First-principles data

ωB97M-V/SMD//B3LYP-D4 predicts that the second activated complex formed as H3PO4 splits the yttrium–oxygen bond of YCl2(H2O)-OY(OH)2(H2O) (a cluster mimicking Y2O3) in aqueous solution (3 further explicit waters, etchant at 1 mol/L, a path on which the metal first binds the new group; at this point: Y-O forms) has a Wiberg bond order (WBO) of the yttrium–oxygen bond to the leaving group of 0.44, a central Y atomic charge (IAO) of 1.20 e, a partial charge on the leaving oxygen from intrinsic atomic orbital analysis of -0.81 e and an Y-O Wiberg bond order (forming bond) of 0.08.

ωB97M-V/SMD//B3LYP-D4 predicts that the Y2O3 cluster model YCl2(H2O)-OY(OH)2(H2O) in the intermediate state of its Y–O bond-breaking reaction with HF in water (3 further explicit waters, etchant at 1 mol/L, a path on which the metal first binds the new group; at this point: with the bond whole and a new group other than water on the metal) has a Wiberg bond order (WBO) of the yttrium–oxygen bond to the leaving group of 0.47, a central Y atomic charge (IAO) of 1.22 e, a partial charge on the leaving oxygen from intrinsic atomic orbital analysis of -0.82 e and a Wiberg bond index (WBI) for the new Y-F bond of 0.53.